DFT results

Q: What does r2SCAN+rVV10//rev-vdW-DF2 give for the reaction Ru(acac)3* → Ru(CH3C(O)CHC(CH2)O)(acac)2* + H* on Ru(10-11) (acac: acetylacetonate) (remark: this method puts whole depositions too far uphill; close to its periodic image, so may depend on the cell's size)?
A: The reaction energy at infinite separation of the adsorbed species is -0.75 eV.

Q: What does HSE06-D3(BJ)//r2SCAN+rVV10 give for the etch step (*O)2Si(CH3)2 + HF(g) + H2O(g) → (*O)SiF(CH3)2 + *OH + H2O(g) (HF breaking the Si-O back bond, with H2O as the proton's relay) on a-SiO₂ surface at a coverage of 4.1 Si-CH₃ nm⁻² (at the Si that starts bonded to O at 1.64, O at 1.65, C at 1.84 and C at 1.85 Å, whose 1.65 Å bond breaks, 1.45 nm² cell) (remark: not checked against measurements; one patch of a glass that a learned potential made; one site of one small amorphous model)?
A: The energy of the separated products relative to the separated reactants for the best site found is -1.21 eV.

Q: What does rev-vdW-DF2 give for the reaction PH2* → PH* + H* on Si-terminated CoSi2(111) (remark: not checked against measurements)?
A: The reaction energy at infinite separation of the adsorbed species is -0.20 eV.

Task: estimate the rev-vdW-DF2 result for the reaction TiCpCl* → Ti(Cp)* + Cl* on Si-terminated TiSi(210) (axes b < c < a) (remark: this method puts whole depositions too far uphill).
Answer: reaction energy at infinite separation of the adsorbed species 0.98 eV

Task: estimate the optB88-vdW//r2SCAN+rVV10 result for the reaction Ru(tmm)(CO)3 → Ru(tmm)(CO)2* + CO* (Ru(tmm)(CO)3 = tricarbonyl(trimethylenemethane)ruthenium) at a full inhibitor layer of 3-hexyne (bound by hexyne → C6H9* + ½ H2; 3.4 per nm²) on bare Co(0001) surface (1.47 nm² cell) (remark: not checked against measurements).
Answer: reaction energy with the products still adsorbed, referenced to the separated reactants -0.43 eV

Task: estimate the ωB97M-V//r2SCAN+rVV10 with a CCSD(T) cluster correction result for the reaction Si-H* + GeH4 → Si-GeH3* + H2 on H-covered Si₀.₅Ge₀.₅(100)-(2×1) in which both atoms of every dimer carry one H each (1.22 nm² cell) (remark: not checked against measurements; one random arrangement of the alloy; other bonds change too).
Answer: reaction energy with the products still adsorbed, referenced to the separated reactants -0.33 eV, E(separated products) − E(separated reactants) -0.30 eV and energy required to desorb the gaseous product 0.03 eV

Q: What does r2SCAN+rVV10//rev-vdW-DF2 give for CH₃N(C)CH₂CH* dissociation to CH₃N(C)CH₂C* + H* on the CoAl(110) surface exposing both Al and Co (remark: not checked against measurements; the energy of spin polarization is rev-vdW-DF2's; the program warned about an electronic state; the slab's lower magnetic state isn't used)?
A: The reaction energy at infinite separation of the adsorbed species is -0.70 eV.

Task: estimate the optB88-vdW//rev-vdW-DF2 result for the reaction MoCp(NO)* → Mo(Cp)* + NO* on Mo(110) (remark: this method puts whole depositions too far uphill).
Answer: reaction energy at infinite separation of the adsorbed species 0.25 eV

Q: What does RPBE//rev-vdW-DF2 give for the reaction Ti(HN(CH3)2)(NH2)(Cp)* → Ti(NH2)(Cp)* + HN(CH3)2* on N/Ti-terminated TiN(100) (remark: this method puts whole depositions too far uphill)?
A: The reaction energy at infinite separation of the adsorbed species is -0.45 eV.

Q: What does r2SCAN+rVV10//rev-vdW-DF2 give for NH₃(a) + Cl(a) → NH₂(a) + HCl(a) on tetragonal MoSi₂(112) (Si-terminated) (remark: not checked against measurements)?
A: The reaction energy at infinite separation of the adsorbed species is 1.30 eV.

Task: estimate the optB88-vdW//rev-vdW-DF2 result for the formation of SiI* and Me-amd* from SiIN(C(CH₃)(NCH₃))(CH₃)* on the Si-terminated (011) facet of IrSi (indexed with b < a < c) (Me-amd: N,N'-dimethylacetamidinate) (remark: not checked against measurements; an adsorbate has partly split).
Answer: reaction energy at infinite separation of the adsorbed species 0.43 eV

Task: estimate the RPBE//rev-vdW-DF2 result for CH₃OH* dissociation to CH₂OH* + H* on the IrAl(110) surface exposing both Al and Ir (remark: not checked against measurements).
Answer: reaction energy at infinite separation of the adsorbed species -0.08 eV

Q: What does optB88-vdW//r2SCAN+rVV10 give for the reaction Mo(NtBu)2(NMe2)2 → Mo(NtBu)(NMe2)2* + NtBu* (Mo(NtBu)2(NMe2)2 = bis(tert-butylimido)bis(dimethylamido)molybdenum) at a full inhibitor layer of trimethoxy(propyl)silane (bound by Si(nPr)(OMe)3 → SiC5H13O2* + CH2O* + ½ H2; 2.0 per nm²), less one molecule per cell, on bare W(110) surface (1.48 nm² cell) (remark: not checked against measurements; the reference layer relaxed to a lower form)?
A: The reaction energy with the products still adsorbed, referenced to the separated reactants is -1.03 eV.

Q: What does r2SCAN+rVV10//rev-vdW-DF2 give for SiClI₂* dissociation to SiI₂* + Cl* on the CoSi(100) surface exposing both Co and Si (remark: not checked against measurements; the slab's lower magnetic state isn't used)?
A: The reaction energy at infinite separation of the adsorbed species is -0.29 eV.

Task: estimate the optB88-vdW//r2SCAN+rVV10 result for the reaction [CH3S]* + Ru(tmm)(CO)3 → [CH3S]Ru(tmm)(CO)2* + CO (Ru(tmm)(CO)3 = tricarbonyl(trimethylenemethane)ruthenium) at a full inhibitor layer of methanethiol (bound by MeSH → CH3S* + ½ H2; 6.1 per nm²), less one molecule per cell, on bare Cu(111) surface (1.48 nm² cell) (remark: not checked against measurements; the separated products may be too high).
Answer: E(separated products) − E(separated reactants) 0.69 eV

Q: What does RPBE//rev-vdW-DF2 give for the reaction Zr(MeCp)* → Zr* + (MeCp)* on Si-terminated ZrSi2(021) (axes c < a < b) (remark: this method puts whole depositions too far uphill)?
A: The reaction energy at infinite separation of the adsorbed species is 2.10 eV.

Q: What does optB88-vdW//rev-vdW-DF2 give for the reaction Ta(N(CH3)2)3(NH3)* → Ta(N(CH3)2)3* + NH3* on N-terminated ε-TaN(10-11) (remark: this method puts whole depositions too far uphill)?
A: The reaction energy at infinite separation of the adsorbed species is -1.02 eV.

Task: estimate the RPBE//rev-vdW-DF2 result for the reaction of adsorbed MoONCl₃ with adsorbed H to produce adsorbed MoONCl₂ and HCl on the Mo/N-terminated (001) surface of β-Mo₂N (remark: this method puts whole depositions too far uphill).
Answer: reaction energy at infinite separation of the adsorbed species 0.05 eV

Task: estimate the r2SCAN+rVV10 result for the reaction 2 Sb (top layer) → Sb2(g) + a dimer vacancy (desorption of a group V dimer) at the two atoms of one dimer (bare Sb and bare Sb) on clean Si(001)-2×1, strained by −3.0% in its plane, with its top layer of Sb (2.22 nm² cell) (remark: not checked against measurements; for the first to leave a perfect terrace).
Answer: E_rxn to fully separated products 3.66 eV, ΔEr to the adsorbed product state, prior to desorption 2.83 eV and energy of desorption of the gaseous product 0.83 eV

Q: What does optB88-vdW//r2SCAN+rVV10 give for the reaction O-H* + Ru(tmm)(CO)3 → O-Ru(CO)3(tmm·H)* (Ru(tmm)(CO)3 = tricarbonyl(trimethylenemethane)ruthenium) at a full inhibitor layer of ethanol (bound by EtOH + OH* → C2H5O* + H2O; 5.9 per nm²), less one molecule per cell, on amorphous HfO₂ surface bearing 6.7 OH groups per nm² (1.19 nm² cell) (remark: not checked against measurements; one patch of a glass that a learned potential made)?
A: The reaction energy with the products still adsorbed, referenced to the separated reactants is 1.06 eV.

Q: What does r2SCAN+rVV10//rev-vdW-DF2 give for H transfer from N₂H₄* to Me-amd* to form HMe-amd* and NH₂NH* on Ir(111) (HMe-amd: N,N'-dimethylacetamidine, Me-amd: N,N'-dimethylacetamidinate) (remark: not checked against measurements)?
A: The reaction energy at infinite separation of the adsorbed species is -0.24 eV.

Task: estimate the rev-vdW-DF2 result for CH₂CH* dissociation to CH₂C* + H* on the Al₃Sc(111) surface exposing both Al and Sc (remark: not checked against measurements).
Answer: reaction energy at infinite separation of the adsorbed species -0.10 eV

Q: What does optB88-vdW//r2SCAN+rVV10 give for the reaction O-[C4H11Si]* + MoCl5 → O-MoCl4* + [C4H11Si]Cl at a full inhibitor layer of butylsilane (bound by SiH3(nBu) + H* → SiC4H11* + H2; 2.7 per nm²) on amorphous Al2O3 with 7.2 OH per nm² (1.11 nm² cell) (remark: not checked against measurements; one patch of a glass that a learned potential made; the separated products may be too high; the slab has a lower form)?
A: The E(separated products) − E(separated reactants) is -0.20 eV.

Task: estimate the RPBE//r2SCAN+rVV10 result for the reaction Hf(NMe2)4 → Hf(NMe2)3* + NMe2* (dissociative adsorption) on bare bixbyite In2O3(111) (1.78 nm² cell) (remark: not checked against measurements; charge probably enters the slab's conduction band, so it's sensitive to the k-mesh and method).
Answer: reaction energy with the separated reactants as the zero of energy, to the product -0.14 eV and energy of the product at the best site found, relative to the separated reactants -0.58 eV

Q: What does optB88-vdW//r2SCAN+rVV10 give for the reaction [C6H6N]* + MoO2Cl2 → Cl* + [C6H6N]MoO2Cl at a full inhibitor layer of aniline (bound by aniline + OH* → C6H6N* + H2O; 2.7 per nm²), less one molecule per cell, on amorphous TiO₂ surface bearing 4.1 OH groups per nm² (1.46 nm² cell) (remark: not checked against measurements; one patch of a glass that a learned potential made; the separated products may be too high)?
A: The E(separated products) − E(separated reactants) is -0.21 eV.

Task: estimate the rev-vdW-DF2//r2SCAN+rVV10 result for the etch step (*Si)(*SiH)2SiF + F2(g) → (*Si)(*SiH)SiF2 + *SiHF (F2 breaking the Si-Si chain bond) on hydrogen-terminated silicon (110) with one Si-H bond per top-layer atom (1.25 nm² cell) (remark: not checked against measurements; the molecule's second half may instead land elsewhere or escape).
Answer: product energy minus the sum of the isolated reactant energies -6.63 eV

Q: What does RPBE//rev-vdW-DF2 give for the reaction TiCp2* + H* → Ti(Cp)* + CpH* on Si-terminated C54-TiSi2(111) (remark: this method puts whole depositions too far uphill)?
A: The reaction energy at infinite separation of the adsorbed species is -0.45 eV.

Q: What does rev-vdW-DF2 give for the reaction MoBr2* + H* → MoBr* + HBr* on Si-terminated Mo3Si(110) (remark: this method puts whole depositions too far uphill)?
A: The reaction energy at infinite separation of the adsorbed species is 1.28 eV.

Q: What does optB88-vdW//rev-vdW-DF2 give for NiO(CH₂CHCH₂)* → NiO* + CH₂CHCH₂* on Ni(111) (remark: this method puts whole depositions too far uphill)?
A: The reaction energy at infinite separation of the adsorbed species is 0.54 eV.

Q: What does HSE06-D3(BJ)//r2SCAN+rVV10 give for the reaction Si3H8(g) + H* → SiH3* + Si2H6(g) (exchange with a surface group; the molecule's Si atom gives one of its own H atoms to the leaving group, and takes the surface's) at a surface Si atom on H-covered Si(001)-2×1, with one P atom just under the site (2.36 nm² cell) (remark: not checked against measurements; its electronic state is in doubt; other bonds change too)?
A: The E(separated products) − E(separated reactants) is -0.30 eV, the reaction energy ΔE, separated reactants → adsorbed products (before desorption) is -0.75 eV and the energy of desorption of the gaseous product is 0.45 eV.

Task: estimate the RPBE//rev-vdW-DF2 result for the reaction Rh(acac)3* → Rh(acac)2* + acac* on Al/Rh-terminated RhAl(110) (acac: acetylacetonate) (remark: this method puts whole depositions too far uphill).
Answer: reaction energy at infinite separation of the adsorbed species -0.82 eV

Q: What does RPBE//rev-vdW-DF2 give for CH₂NH₂* dissociation to CH₂NH* + H* on the NiAl(110) surface exposing both Al and Ni (remark: not checked against measurements)?
A: The reaction energy at infinite separation of the adsorbed species is 0.22 eV.